According to PBEsol, Li$_{2}$ZnGe (#194) (structure optimized with r2SCAN) has a v$_{F}$ (Fermi-surface average) of 7.97 ×10⁵ m/s.
At the PBEsol level, cubic columbium carbide (structure optimized with r2SCAN) shows a v$_{F}$ (Fermi-surface average) of 8.16 ×10⁵ m/s.
At the r²SCAN level, CaCu$_{2}$Ge$_{2}$ (#139) (structure optimized with r2SCAN) shows a v$_{F}$ (Fermi-surface average) of 9.17 ×10⁵ m/s.
According to HSE06, BaZn$_{2}$Si$_{2}$ (#139) (structure optimized with r2SCAN) has a v$_{F}$ (Fermi-surface average) of 9.31 ×10⁵ m/s.
According to LAK, Zr$_{2}$Sb (#139) (structure optimized with r2SCAN) has a v$_{F}$ (Fermi-surface average) of 4.89 ×10⁵ m/s.
At the HSE06 level, CaZn$_{2}$Si$_{2}$ (#139) (structure optimized with r2SCAN) shows a v$_{F}$ (Fermi-surface average) of 9.65 ×10⁵ m/s.
At the PBEsol level, CaCu2P2 (I4/mmm) (r2SCAN structure) shows a v$_{F}$ (Fermi-surface average) of 5.05 ×10⁵ m/s.
At the HSE06 level, PtCu3 (Pm-3m) (r2SCAN structure) shows a v$_{F}$ (Fermi-surface average) of 11.0 ×10⁵ m/s.